Calculated properties

the Mn-Fe-Cd compound MnFe2Cd (P4/mmm, No. 123) was studied in PBEsol+DMFT, where its largest lasting moment of a d shell in the paramagnet equals 3.303 μB and its largest instantaneous moment of a d shell equals 3.499 μB.

Within PBEsol+DMFT, AgCr4MnSe8 (silver chromium manganese selenide) (F-43m, No. 216) (-2.4% biaxial (001) strain at constant perpendicular cell length) is found to have a largest lasting moment of a d shell in the paramagnet of 4.129 μB and a largest instantaneous moment of a d shell of 4.218 μB.

Within PBEsol+DMFT, FeCo2Pt3 (Cm) is found to have a largest lasting moment of a d shell in the paramagnet of 2.442 μB and a largest instantaneous moment of a d shell of 2.734 μB.

CrRh4CoAl2 (P4/mmm) was studied in PBEsol+DMFT, where its largest lasting moment of a d shell in the paramagnet equals 2.927 μB and its largest instantaneous moment of a d shell equals 3.272 μB.

Within PBEsol+DMFT, Mn2S3 (manganese sulfide) (R-3c, No. 167) is found to have a largest lasting moment of a d shell in the paramagnet of 2.148 μB and a largest instantaneous moment of a d shell of 2.703 μB.

MgRhCo2C (magnesium rhodium cobalt carbide) (P4/mmm, No. 123) (+0.75% (001) biaxial strain) was studied in PBEsol+DMFT, where its largest lasting moment of a d shell in the paramagnet equals 0.479 μB, its largest instantaneous moment of a d shell equals 1.466 μB and its mass enhancement of the quasiparticles equals 2.116.

the Nb-Mn-Ru-Ga compound NbMnRuGa (F-43m, No. 216) (-4.5% biaxial (001) strain at constant perpendicular cell length) was studied in PBEsol+DMFT, where its largest lasting moment of a d shell in the paramagnet equals 0.853 μB, its largest instantaneous moment of a d shell equals 2.043 μB and its mass enhancement of the quasiparticles equals 1.638.

HfMoSn2Se8 (hafnium molybdenum tin selenide) (C2/m, No. 12) (-0.75% (010) biaxial strain) was studied in PBEsol+DMFT, where its largest lasting moment of a d shell in the paramagnet equals 1.299 μB, its largest instantaneous moment of a d shell equals 2.150 μB and its mass enhancement of the quasiparticles equals 1.922.

La2FeO4 (lanthanum iron oxide) (Fmmm, No. 69) was studied in PBEsol+DMFT, where its largest lasting moment of a d shell in the paramagnet equals 3.672 μB and its largest instantaneous moment of a d shell equals 3.725 μB.

Cr7Ga (I4/mmm) was studied in PBEsol+DMFT, where its largest lasting moment of a d shell in the paramagnet equals 0.297 μB, its largest instantaneous moment of a d shell equals 2.023 μB and its mass enhancement of the quasiparticles equals 1.333.

Within PBEsol+DMFT, the Nb-Cr-Fe compound Nb2CrFe3 (P6_3/mmc, No. 194) is found to have a largest lasting moment of a d shell in the paramagnet of 0.487 μB, a largest instantaneous moment of a d shell of 2.018 μB and a mass enhancement of the quasiparticles of 1.473.

the Ir-Co compound IrCo3 (Imm2, No. 44) (+0.8% (001) biaxial strain) was studied in PBEsol+DMFT, where its largest lasting moment of a d shell in the paramagnet equals 0.661 μB, its largest instantaneous moment of a d shell equals 1.607 μB and its mass enhancement of the quasiparticles equals 1.968.

Within PBEsol+DMFT, full-Heusler FeCo2Ga (pressure: 3 GPa) is found to have a largest lasting moment of a d shell in the paramagnet of 2.579 μB and a largest instantaneous moment of a d shell of 2.785 μB.

Within PBEsol+DMFT, CaLa2RhO6 (calcium lanthanum rhodium oxide) (R-3, No. 148) is found to have a largest lasting moment of a d shell in the paramagnet of 0.809 μB and a largest instantaneous moment of a d shell of 1.407 μB.

Within PBEsol+DMFT, the W-Ir-Co compound WIrCo2 (Cmcm, No. 63) (+1.6% biaxial (010) strain at constant perpendicular cell length) is found to have a largest lasting moment of a d shell in the paramagnet of 0.294 μB, a largest instantaneous moment of a d shell of 1.483 μB and a mass enhancement of the quasiparticles of 1.478.

As1 Cu2 F8 Sr1 (P-1, No. 2) was studied in PBEsol+DMFT, where its largest lasting moment of a d shell in the paramagnet equals 0.959 μB and its largest instantaneous moment of a d shell equals 0.991 μB.